Computed values

[r2SCAN molecular dynamics] pristine W(110) after an uptake of 7.1 Cl atoms nm⁻², recoil ejection of W from the surface, outward kick perpendicular to the surface on the W atom (10 W-W plus 2 W-Cl surface bonds, 1.93 Å below the top atom), 0.85 nm² supercell at 0 K (remark: this method missed its lab check on differences between elements' cohesive energies; the free atom's calculated spin isn't the real one's; it probably has to squeeze past another atom; from the kinematics of one elastic head-on hit from behind, so not a sputtering threshold): He ion energy at which the maximum energy transfer equals the threshold recoil energy = 154 eV, Ne ion energy at which the maximum energy transfer equals the threshold recoil energy = 36.0 eV, Ar ion energy at which the maximum energy transfer equals the threshold recoil energy = 21.9 eV, Kr ion energy at which the maximum energy transfer equals the threshold recoil energy = 14.9 eV, Xe ion energy at which the maximum energy transfer equals the threshold recoil energy = 13.2 eV, electron energy at which the maximum energy transfer T_max equals the threshold recoil energy = 655 keV
[r2SCAN molecular dynamics] one-layer MoS2 bearing 2.9 added Cl atoms per nm², recoil ejection of Cl from the surface, momentum imparted along the outward normal to the topmost atom, Cl, held to the surface by 1 Cl-Mo bond, 1.40 nm² surface cell at 0 K (remark: not checked against measurements; from the kinematics of one elastic head-on hit from behind, so not a sputtering threshold): He ion energy at which the maximum energy transfer equals the threshold recoil energy = 9.10 eV, Ne ion energy at which the maximum energy transfer equals the threshold recoil energy = 3.59 eV, Ar ion energy at which the maximum energy transfer equals the threshold recoil energy = 3.33 eV, Kr ion energy at which the maximum energy transfer equals the threshold recoil energy = 3.97 eV, Xe ion energy at which the maximum energy transfer equals the threshold recoil energy = 4.95 eV, electron energy at which the maximum energy transfer T_max equals the threshold recoil energy = 51.0 keV
[r2SCAN molecular dynamics] NH2/H-terminated AlN(10-10) surface, with one NH2 atop every topmost Al and one H atop every topmost N, recoil ejection of H from the surface, momentum imparted along the outward normal to the topmost atom, H, held to the surface by 1 H-N bond, 0.93 nm² surface cell at 0 K (remark: not checked against measurements; from the kinematics of one elastic head-on hit from behind, so not a sputtering threshold): He ion energy at which the maximum energy transfer equals the threshold recoil energy = 8.36 eV, Ne ion energy at which the maximum energy transfer equals the threshold recoil energy = 29.7 eV, Ar ion energy at which the maximum energy transfer equals the threshold recoil energy = 56.0 eV, Kr ion energy at which the maximum energy transfer equals the threshold recoil energy = 114 eV, Xe ion energy at which the maximum energy transfer equals the threshold recoil energy = 178 eV, electron energy at which the maximum energy transfer T_max equals the threshold recoil energy = 2.47 keV
[r2SCAN molecular dynamics] initially bare TiN(100), with N replaced by 3 F at 8.4 per nm², recoil ejection of F from the surface, momentum imparted along the outward normal to the topmost atom, F, held to the surface by 1 F-Ti bond, 0.71 nm² surface cell at 0 K (remark: not checked against measurements; the fragment may still share charge with the slab where its flight was stopped; from the kinematics of one elastic head-on hit from behind, so not a sputtering threshold): He ion energy at which the maximum energy transfer equals the threshold recoil energy = 12.8 eV, Ne ion energy at which the maximum energy transfer equals the threshold recoil energy = 7.39 eV, Ar ion energy at which the maximum energy transfer equals the threshold recoil energy = 8.45 eV, Kr ion energy at which the maximum energy transfer equals the threshold recoil energy = 12.3 eV, Xe ion energy at which the maximum energy transfer equals the threshold recoil energy = 16.7 eV, electron energy at which the maximum energy transfer T_max equals the threshold recoil energy = 60.4 keV